{"formula": "Ag6 In1 Mg5", "sg": "Immm", "xc": "HSE06", "electronic DOS in a window of about ±0.4 eV centered on the Fermi energy [states/eV per atom]": 0.234}
{"formula": "nickel trifluoride", "sg": "Pm-3m", "xc": "PBEsol", "calculated bandgap energy [eV]": 0.0}
{"formula": "In2Al3AsP4", "sg": "R3m", "case": "-0.8% biaxial strain in the (0001) plane", "xc": "MACE-MPA-0 (machine-learned potential)", "volume per atom [Å3/atom]": 23}
{"formula": "As3 B4 Sb1", "sg": "P-43m", "xc": "LDA", "G_H [GPa]": 119.0, "VRH Young's modulus [GPa]": 276.6, "elastic stiffness constant C11 [GPa]": 261.6, "elastic stiffness constant C12 [GPa]": 73.92, "elastic stiffness constant C44 [GPa]": 139.5}
{"formula": "Cl6 Rb1 Ta1", "sg": "C2/m", "xc": "r2SCAN", "volume per atom [Å3/atom]": 29}
{"formula": "SnPTe3", "sg": "P21/m", "xc": "PET-MAD-S 1.6 (machine-learned potential)", "lowest optical-branch frequency at the BZ center (negative for an imaginary mode) [cm^-1]": -68.53}
{"formula": "CrCo8", "sg": "I4/mmm", "xc": "PBEsol", "remark": "doubtful", "calculated bandgap energy [eV]": 0.0}
{"formula": "Al2 As1 Ga2 Sb3", "sg": "Fmm2", "xc": "r2SCAN", "calculated bandgap energy [eV]": 0.6}
{"formula": "Nb3 S4 Se4 Ti1", "sg": "P3m1", "case": "at 6 gigapascals", "xc": "r2SCAN+D3(BJ)-ATM", "volume per atom [Å3/atom]": 19}
{"formula": "Hf3Cr2C4N", "sg": "R3m", "xc": "rMS-RPBEl", "remark": "doubtful: the result may owe much to the strain of another method's geometry", "magnetization M [μB per atom]": 0.4}
{"formula": "In4 Ir2 Mn1", "sg": "R-3m", "xc": "PBEsol", "remark": "not the ground state", "v_t (polycrystal) [km/s]": 1.798, "elastic Debye temperature θ_D [K]": 228.8}
{"formula": "O6 V2 Y1", "sg": "P-31m", "xc": "r2SCAN", "calculated density [g/cm^3]": 4.601, "mean nearest-neighbour (NN) spacing [angstrom]": 1.935, "lattice parameter a [angstrom]": 4.969, "cell length c [angstrom]": 4.841, "mean V-site bond distance (CN = 6) [angstrom]": 1.891}
{"formula": "C1 F1 La1 N2", "sg": "Cmcm", "xc": "r2SCAN", "elastic Debye temperature θ_D [K]": 411.0}
{"formula": "Cu1 Ga1 Sb1", "sg": "I4mm", "xc": "r2SCAN+D3(BJ)", "volume per atom [Å3/atom]": 19}
{"formula": "Al2 Ba1 O6 Sn1", "sg": "P4/mmm", "case": "at 4 gigapascals", "xc": "r2SCAN", "electronic DOS in a window of about ±0.2 eV centered on the Fermi energy [states/eV per atom]": 0.105}
{"formula": "weberite-type Gd3NbO7", "sg": "C2221", "xc": "PBEsol+SOC", "largest local spin magnetic moment μ_spin [μB]": 6.737, "maximum on-site orbital magnetic moment (absolute value) [μB]": 0.017}